{"compound": "CrPd6Sn", "space_group": "P4/mmm", "system": "neutral Pd-on-Cr antisite, 32-atom cell, from the pure elements", "method": "LDA", "remark": "doubtful: it includes the strain energy of another functional's geometry", "defect formation energy [eV]": -0.2}